r2SCAN with spin–orbit coupling gives K2Mg2Se2S (C2/m, #12) a valence-band spin splitting of 0.00 meV, a linear spin-splitting coefficient for holes of 0.00 eV Å, a spin-splitting energy ΔE (CB) of 0.00 meV and a conduction band spin splitting parameter α_c of 0.00 eV Å. r2SCAN with spin–orbit coupling gives TlAgZrSeS2 (P21/m) a valence-band spin splitting of 0.00 meV, a linear spin-splitting coefficient for holes of 0.00 eV Å, a spin-splitting energy ΔE (CB) of 0.00 meV and a conduction band spin splitting parameter α_c of 0.00 eV Å. r2SCAN with spin–orbit coupling gives RbTiCl5 (Imm2, #44) a valence-band spin splitting of 0.00 meV and a spin-splitting energy ΔE (CB) of 4 meV. r2SCAN with spin–orbit coupling gives CaMgSi (Pnma) a valence-band spin splitting of 0.00 meV, a linear spin-splitting coefficient for holes of 0.00 eV Å, a spin-splitting energy ΔE (CB) of 0.00 meV and a conduction band spin splitting parameter α_c of 0.00 eV Å. r2SCAN with spin–orbit coupling gives C3H6NNaO4 (P21/c) a valence-band spin splitting of 0.00 meV, a linear spin-splitting coefficient for holes of 0.00 eV Å, a spin-splitting energy ΔE (CB) of 0.00 meV and a conduction band spin splitting parameter α_c of 0.00 eV Å. r2SCAN with spin–orbit coupling gives C16H14S4 (P21/c, #14) a valence-band spin splitting of 0.00 meV, a linear spin-splitting coefficient for holes of 0.00 eV Å, a spin-splitting energy ΔE (CB) of 0.00 meV and a conduction band spin splitting parameter α_c of 0.00 eV Å. r2SCAN with spin–orbit coupling gives ordered Cs0.5K1.5CuAs (Pm, #6) a valence-band spin splitting of 0.00 meV, a spin-splitting energy ΔE (CB) of 0.00 meV and a conduction band spin splitting parameter α_c of 0.11 eV Å. r2SCAN with spin–orbit coupling gives Cs2Te2 (Pbam, #55) a valence-band spin splitting of 0.00 meV, a linear spin-splitting coefficient for holes of 0.00 eV Å, a spin-splitting energy ΔE (CB) of 0.00 meV and a conduction band spin splitting parameter α_c of 0.00 eV Å. r2SCAN with spin–orbit coupling predicts that Li6SeO6 (R-3, #148) has a valence-band spin splitting of 0.00 meV, a linear spin-splitting coefficient for holes of 0.00 eV Å, a spin-splitting energy ΔE (CB) of 0.00 meV and a conduction band spin splitting parameter α_c of 0.00 eV Å. r2SCAN with spin–orbit coupling gives C15H14F2N2Si (P-1, #2) a valence-band spin splitting of 0.00 meV, a linear spin-splitting coefficient for holes of 0.00 eV Å, a spin-splitting energy ΔE (CB) of 0.00 meV and a conduction band spin splitting parameter α_c of 0.00 eV Å. r2SCAN with spin–orbit coupling predicts that ordered BPNBr2Cl3 (Cmce, #64) has a valence-band spin splitting of 0.00 meV, a linear spin-splitting coefficient for holes of 0.00 eV Å, a spin-splitting energy ΔE (CB) of 0.00 meV and a conduction band spin splitting parameter α_c of 0.00 eV Å. r2SCAN with spin–orbit coupling predicts that C3H9SBr (P21/m) has a valence-band spin splitting of 0.00 meV, a linear spin-splitting coefficient for holes of 0.00 eV Å, a spin-splitting energy ΔE (CB) of 0.00 meV and a conduction band spin splitting parameter α_c of 0.00 eV Å. r2SCAN with spin–orbit coupling predicts that AcAgSeS (R-3m, #166) has a valence-band spin splitting of 0.00 meV, a linear spin-splitting coefficient for holes of 0.00 eV Å, a spin-splitting energy ΔE (CB) of 0.00 meV and a conduction band spin splitting parameter α_c of 0.00 eV Å. r2SCAN with spin–orbit coupling gives C12H10Cl2N2Zn (P-1) a valence-band spin splitting of 0.00 meV, a linear spin-splitting coefficient for holes of 0.00 eV Å, a spin-splitting energy ΔE (CB) of 0.00 meV and a conduction band spin splitting parameter α_c of 0.00 eV Å. r2SCAN with spin–orbit coupling gives K4AgBr5 (I4, #79) a valence-band spin splitting of 0.00 meV and a spin-splitting energy ΔE (CB) of 0.00 meV. r2SCAN with spin–orbit coupling predicts that ordered K1.5Na0.5CeS3 (C2/m, #12) has a valence-band spin splitting of 0.00 meV, a linear spin-splitting coefficient for holes of 0.00 eV Å, a spin-splitting energy ΔE (CB) of 0.00 meV and a conduction band spin splitting parameter α_c of 0.00 eV Å. r2SCAN with spin–orbit coupling predicts that lanthanum yttrium oxide (LaYO3) (C2, #5) has a valence-band spin splitting of 0.00 meV, a linear spin-splitting coefficient for holes of 0.09 eV Å and a spin-splitting energy ΔE (CB) of 0.00 meV. r2SCAN with spin–orbit coupling gives ordered Cs0.5Rb1.5ZnH4 (P-3m1, #164) a valence-band spin splitting of 0.00 meV, a linear spin-splitting coefficient for holes of 0.00 eV Å, a spin-splitting energy ΔE (CB) of 0.00 meV and a conduction band spin splitting parameter α_c of 0.00 eV Å. r2SCAN with spin–orbit coupling predicts that PdIn10S10 (Pbam, #55) has a valence-band spin splitting of 0.00 meV, a linear spin-splitting coefficient for holes of 0.00 eV Å, a spin-splitting energy ΔE (CB) of 0.00 meV and a conduction band spin splitting parameter α_c of 0.00 eV Å. r2SCAN with spin–orbit coupling predicts that C16H13ClO3 (P-1, #2) has a valence-band spin splitting of 0.00 meV, a linear spin-splitting coefficient for holes of 0.00 eV Å, a spin-splitting energy ΔE (CB) of 0.00 meV and a conduction band spin splitting parameter α_c of 0.00 eV Å. r2SCAN with spin–orbit coupling predicts that NaPb2BiBr8 (P2/m, #10) has a valence-band spin splitting of 0.00 meV, a linear spin-splitting coefficient for holes of 0.00 eV Å, a spin-splitting energy ΔE (CB) of 0.00 meV and a conduction band spin splitting parameter α_c of 0.00 eV Å. r2SCAN with spin–orbit coupling gives C17H16O5 (P-1, #2) a valence-band spin splitting of 0.00 meV, a linear spin-splitting coefficient for holes of 0.00 eV Å, a spin-splitting energy ΔE (CB) of 0.00 meV and a conduction band spin splitting parameter α_c of 0.00 eV Å. r2SCAN with spin–orbit coupling predicts that ZnSb2F8 (C2/m, #12) has a valence-band spin splitting of 0.00 meV, a linear spin-splitting coefficient for holes of 0.00 eV Å, a spin-splitting energy ΔE (CB) of 0.00 meV and a conduction band spin splitting parameter α_c of 0.00 eV Å. r2SCAN with spin–orbit coupling gives BiSiSe3 (R-3, #148) a valence-band spin splitting of 0.00 meV, a linear spin-splitting coefficient for holes of 0.00 eV Å, a spin-splitting energy ΔE (CB) of 0.00 meV and a conduction band spin splitting parameter α_c of 0.00 eV Å. r2SCAN with spin–orbit coupling predicts that Na4MoO5 (I4) has a valence-band spin splitting of 0.00 meV and a spin-splitting energy ΔE (CB) of 47 meV. r2SCAN with spin–orbit coupling gives beta-Sn2P2O7 (P-1) a valence-band spin splitting of 0.00 meV, a linear spin-splitting coefficient for holes of 0.00 eV Å, a spin-splitting energy ΔE (CB) of 0.00 meV and a conduction band spin splitting parameter α_c of 0.00 eV Å. r2SCAN with spin–orbit coupling predicts that BaSc2Si3O10 (P21/m, #11) has a valence-band spin splitting of 0.00 meV, a linear spin-splitting coefficient for holes of 0.00 eV Å, a spin-splitting energy ΔE (CB) of 0.00 meV and a conduction band spin splitting parameter α_c of 0.00 eV Å. r2SCAN with spin–orbit coupling gives C2H5N5 (P31, #144) a valence-band spin splitting of 1 meV and a spin-splitting energy ΔE (CB) of 0.00 meV. r2SCAN with spin–orbit coupling gives K3NbSe4 (Pnma, #62) a valence-band spin splitting of 0.00 meV, a linear spin-splitting coefficient for holes of 0.00 eV Å, a spin-splitting energy ΔE (CB) of 0.00 meV and a conduction band spin splitting parameter α_c of 0.00 eV Å. r2SCAN with spin–orbit coupling gives LiAcOTe (P4/nmm, #129) a valence-band spin splitting of 0.00 meV, a linear spin-splitting coefficient for holes of 0.00 eV Å, a spin-splitting energy ΔE (CB) of 0.00 meV and a conduction band spin splitting parameter α_c of 0.00 eV Å. r2SCAN with spin–orbit coupling predicts that Y(SeO3)F (P-1) has a valence-band spin splitting of 0.00 meV, a linear spin-splitting coefficient for holes of 0.00 eV Å, a spin-splitting energy ΔE (CB) of 0.00 meV and a conduction band spin splitting parameter α_c of 0.00 eV Å. r2SCAN with spin–orbit coupling predicts that C14H8N6O4Pb (P21212) has a valence-band spin splitting of 0.00 meV, a spin-splitting energy ΔE (CB) of 13 meV and a conduction band spin splitting parameter α_c of 0.19 eV Å.